{"formula": "Bi4Au3PdSr2", "sg": "P-4m2", "xc": "r2SCAN+rVV10", "Sr 4d projected DOS at the Fermi level (states/eV per Sr atom)": 0.24, "Pd 4d projected DOS at the Fermi level (states/eV per Pd atom)": 0.29, "Au 5d projected DOS at the Fermi level (states/eV per Au atom)": 0.084, "Bi 6s projected DOS at the Fermi level (states/eV per Bi atom)": 0.018, "Bi 6p projected DOS at the Fermi level (states/eV per Bi atom)": 0.42}
{"formula": "Pd9YLa2", "sg": "P4/mmm", "xc": "r2SCAN", "La 5d projected DOS at the Fermi level (states/eV per La atom)": 0.34, "La 4f projected DOS at the Fermi level (states/eV per La atom)": 0.027, "Y 4d projected DOS at the Fermi level (states/eV per Y atom)": 0.28, "Pd 4d projected DOS at the Fermi level (states/eV per Pd atom)": 0.058}
{"formula": "Ga3PtBa4", "sg": "Pmm2", "xc": "r2SCAN", "Ba 5d projected DOS at the Fermi level (states/eV per Ba atom)": 0.98, "Pt 5d projected DOS at the Fermi level (states/eV per Pt atom)": 0.31, "Ga 4s projected DOS at the Fermi level (states/eV per Ga atom)": 0.027, "Ga 4p projected DOS at the Fermi level (states/eV per Ga atom)": 0.93}
{"formula": "CrW4Ta5", "sg": "P4/mmm", "xc": "r2SCAN", "Ta 5d projected DOS at the Fermi level (states/eV per Ta atom)": 0.48, "W 5d projected DOS at the Fermi level (states/eV per W atom)": 0.71, "Cr 3d projected DOS at the Fermi level (states/eV per Cr atom)": 1.12}
{"formula": "ZnPa2Si3", "sg": "P-6m2", "xc": "r2SCAN", "Pa 6d projected DOS at the Fermi level (states/eV per Pa atom)": 0.48, "Pa 5f projected DOS at the Fermi level (states/eV per Pa atom)": 2.05, "Zn 3d projected DOS at the Fermi level (states/eV per Zn atom)": 0.027, "Si 3p projected DOS at the Fermi level (states/eV per Si atom)": 0.17}
{"formula": "Nb4CuS8", "sg": "P6_3/mmc", "xc": "r2SCAN", "Cu 3d projected DOS at the Fermi level (states/eV per Cu atom)": 0.46, "Nb 4d projected DOS at the Fermi level (states/eV per Nb atom)": 1.10, "S 3p projected DOS at the Fermi level (states/eV per S atom)": 0.22}
{"formula": "PtIr2Mg3YLa2", "sg": "Amm2", "xc": "r2SCAN", "La 5d projected DOS at the Fermi level (states/eV per La atom)": 0.77, "La 4f projected DOS at the Fermi level (states/eV per La atom)": 0.083, "Y 4d projected DOS at the Fermi level (states/eV per Y atom)": 0.70, "Ir 5d projected DOS at the Fermi level (states/eV per Ir atom)": 0.27, "Pt 5d projected DOS at the Fermi level (states/eV per Pt atom)": 0.11}
{"formula": "MnMo3Ta4", "sg": "P4/mmm", "xc": "r2SCAN", "Ta 5d projected DOS at the Fermi level (states/eV per Ta atom)": 0.31, "Mo 4d projected DOS at the Fermi level (states/eV per Mo atom)": 0.60, "Mn 3d projected DOS at the Fermi level (states/eV per Mn atom)": 0.58}
{"formula": "La3ZnAl2", "sg": "P-3m1", "xc": "r2SCAN", "La 5d projected DOS at the Fermi level (states/eV per La atom)": 1.00, "La 4f projected DOS at the Fermi level (states/eV per La atom)": 0.11, "Zn 3d projected DOS at the Fermi level (states/eV per Zn atom)": 0.013, "Al 3p projected DOS at the Fermi level (states/eV per Al atom)": 0.49}
{"formula": "Mn5Co6Al", "sg": "Cmmm", "xc": "r2SCAN", "Mn 3d projected DOS at the Fermi level (states/eV per Mn atom)": 0.57, "Co 3d projected DOS at the Fermi level (states/eV per Co atom)": 0.55, "Al 3p projected DOS at the Fermi level (states/eV per Al atom)": 0.15}
{"formula": "Cd4Au2Ag", "sg": "R-3m", "xc": "r2SCAN", "Ag 4d projected DOS at the Fermi level (states/eV per Ag atom)": 0.033, "Au 5d projected DOS at the Fermi level (states/eV per Au atom)": 0.048, "Cd 4d projected DOS at the Fermi level (states/eV per Cd atom)": 0.005}
{"formula": "Al7Au3Pr", "sg": "R-3c", "xc": "r2SCAN", "Pr 5d projected DOS at the Fermi level (states/eV per Pr atom)": 0.30, "Au 5d projected DOS at the Fermi level (states/eV per Au atom)": 0.037, "Al 3p projected DOS at the Fermi level (states/eV per Al atom)": 0.16}